First-principles data

Crystal & Symmetry & Case & Theory & Remark & Result \\
\hline
hexagonal InPd & P6₃/mmc & - & HSEsol+SOC & doubtful & avg. Fermi velocity vF 9.744 10⁵ m/s \\
LaTi2Si4 & I4/mmm & on the lattice of LaTi2Ga4 & HSE06 & - & DOS within ~0.2 eV of EF 0.324 states/eV per atom \\
monoclinic CuCoBa₄O₆ & C2/m & - & PBEsol & - & DOS within ~0.4 eV of EF 0.359 states/eV per atom; near-EF spin polarization -81.00 %; largest atomic spin magnetic moment 1.498 Bohr magnetons \\
monoclinic GeTe₂ & P2₁/c & at 1.5 GPa & rVV10 & - & DOS within ~0.4 eV of EF 0.367 states/eV per atom \\
orthorhombic CuPtLa₂ & Amm2 & -3.6% biaxial strain in the (100) plane & r2SCAN & - & DOS within ~0.2 eV of EF 0.837 states/eV per atom; avg. Fermi velocity vF 4.235 10⁵ m/s; ΔE vs. the undeformed cell 15.20 meV per atom; avg. in-plane stress (+ = tension) -2.869 GPa \\
tetragonal SnSi₂ & I4₁/amd & - & HSE06 & doubtful: it includes the strain energy of another functional's geometry & enthalpy of formation 0.15 eV atom⁻¹ \\
tetragonal Al₂PAs & P-4m2 & at 4 GPa & PBEsol on HSE06 bands + spin-orbit coupling & doubtful & μh along c at 300 K 163.9 cm2/V·s \\
rhombohedral In₄Se₃S & R3m & at 1 GPa & r2SCAN+D3(BJ) & - & min. optical phonon freq. at Γ (imag. as negative) 22.80 cm⁻¹ \\
monoclinic WYN₃ & Pm & - & AM05 & - & average electron effective mass 0.26 m₀ \\
trigonal KCsSbH & P3m1 & - & PBEsol & - & B0 8 GPa \\
InGaSn2 & P4/mmm & - & PBEsol & - & cell volume per atom 24.2 A^3/atom \\
tetragonal NiLaGe₂Si & I4mm & - & MACE-MPA-0 (machine-learned potential) & without LO-TO splitting & highest phonon wavenumber at q = 0 (without LO–TO splitting) 296 cm⁻¹ \\